First-principles data

When a neutral Se atom on As's site in GaAs(111)B-2×2 free of foreign adsorbates (1.66 nm² surface cell) is calculated with r2SCAN+rVV10 (remark: the dopant has lost some of that site's bonds), the mean length of the Se atom's bonds to the host (in an adatom's place) is 2.40 Å.